Simulation summary

GaYO3 (space group P3m1)
functional: MACE-MPA-0+D3(BJ) (machine-learned potential)
average volume per atom: 12.6 A^3/atom

Mg-Au-Ag compound Mg₂AuAg (space group Fm3̄m, cubic), (111)-plane biaxial strain: -1.5%
functional: EAM (force field)
average volume per atom: 19.0 A^3/atom